Simulation summary

When cubic ZrP2O7 in Pa-3, #205 is calculated with LAK, the calculated largest eigenvalue gap in the neighborhood of the Fermi level is 5.296 eV and the calculated electronic gap between occupied and empty levels is 5.296 eV.

When Ni2Au3Al3 in P4mm, #99 is calculated with DFT (PBEsol), the a is 3.250 Å, the cell parameter along the c axis is 10.90 Å, the density is 11.38 g/cm^3, the nearest-neighbor distance averaged over all atoms is 2.559 Å and the smallest interatomic separation is 2.456 Å.

When GaB3Sb4 in P-43m, #215 is calculated with DFT-LDA, the ΔEf is 0.38 eV atom⁻¹.

When Si2SnGe in Pmm2, #25 is calculated with DFT-LDA, the Hill shear modulus is 49.86 GPa and the modulus of elasticity (Hill average) is 122.2 GPa.

When a neutral Al vacancy in Sc2GaAlO6 in R3, #146 (40-atom simulation cell, with respect to the elemental phases) is calculated with r2SCAN meta-GGA, the formation energy is 13.13 eV.

We ran r2SCAN meta-GGA on BAlAsSb(11-20) surface in R3m, #160 (film thickness 7.8 Å) and found that its electron affinity (EA) is 4.35 eV.

We ran r2SCAN meta-GGA on a neutral C vacancy (next to 3 Nb and 3 Zr) in ZrNb3C2N2 in P3m1, #156 (32-atom simulation cell, with respect to the elemental phases) and found that its formation energy is 1.74 eV.

When a neutral Si vacancy (site 3 of 14) in GeSi14C in P3m1, #156 (48-atom simulation cell, with respect to the elemental phases) is calculated with SevenNet-l3i5 (machine-learned potential) (remark: doubtful), the formation energy is 2.04 eV.

When Zr2Mo2S7Br in P3m1, #156 (middle pair) is calculated with vdW-DF-C09 (remark: doubtful), the density of states within about 0.4 eV of the Fermi energy is 0.368 states/eV per atom.

When Zn2ScInAl2O8 in C2/m, #12 is calculated with r2SCAN meta-GGA, the direction-averaged hole mass mh (harmonic mean) is 1.530 m₀ and the energy of mixing ΔE_mix (reference states: ZnScAlO4 and ZnInAlO4, both in space group Imma) is 5.587 meV/atom.

We ran RPBE on Ni3Al4(001) surface in C2/m, #12 (film thickness 13.7 Å) (remark: doubtful: it includes the strain energy of another functional's geometry) and found that its surface energy is 1.27 J m⁻².

We ran DFT (PBEsol) on N incorporated on the H sublattice in tetragonal ZrH2 (1 out of 32) and found that its density of states within about 0.4 eV of the Fermi energy is 0.278 states/eV per atom.

We ran SevenNet-0 (machine-learned potential) on a neutral Bi vacancy (site 2 of 2) in a sheet of GeBi2Te4 (supercell of 28 atoms at an in-plane biaxial strain of +1%, chemical potentials of the pure elements) and found that its formation energy is 1.05 eV.

We ran PBE0@PBE on SrI2(001) surface in Pnma, #62 (film thickness 8.5 Å) and found that its calculated bandgap energy is 4.05 eV.

When Pd3Cu(100) surface in I4/mmm, #139 (film thickness 5.7 Å) is calculated with DFT (PBEsol), the work function Φ is 5.13 eV.

We ran DFT (PBEsol) on OsFe3B4 in Pm, #6 and found that its total magnetic moment per atom is 0.55 μB per atom.

We ran SCAN on SnGeSi4O12 in C2, #5 (remark: doubtful: it includes the strain energy of another functional's geometry) and found that its energy of mixing ΔE_mix (reference states: GeSi2O6 and SnSi2O6, both in space group C2) is 4.041 meV/atom.

When Hg2STe in P63mc is calculated with r2SCAN meta-GGA, the a is 4.425 Å and the cell parameter along the c axis is 14.53 Å.

When PtSeTe in P3m1, #156 is calculated with rev-vdW-DF2, the a is 3.943 Å, the cell parameter along the c axis is 5.033 Å, the density is 9.845 g/cm^3, the nearest-neighbor distance averaged over all atoms is 2.626 Å and the mean interlayer distance is 5.032 Å.

We ran DFT (PBE) on a neutral Zn vacancy in Mg3ZnO4 in Pm-3m (32-atom cell) and found that its largest on-site spin moment is 0.130 Bohr magnetons.

We ran rSCAN on Si7P in R-3m (far pair) (remark: doubtful: it includes the strain energy of another functional's geometry) and found that its pair interaction energy E_int (negative values indicate attraction) is 0.030 eV.

We ran HSEsol on NaLiH4N2(010) surface in Fdd2, #43 (film thickness 10.5 Å) and found that its electron affinity (EA) is 1.40 eV.

When a neutral Li interstitial in Cd4Hg2S3Se3 in P3m1, #156 (36-atom simulation cell, with respect to the elemental phases) is calculated with SevenNet-l3i5+D3(BJ) (machine-learned potential), the formation energy is -1.38 eV.

When S incorporated on the N sublattice (next to 1 Al and 5 Sc) in Sc3AlN4 in Cmmm, #65 (1 out of 16) is calculated with r2SCAN meta-GGA, the energy of substitution is 2.07 eV.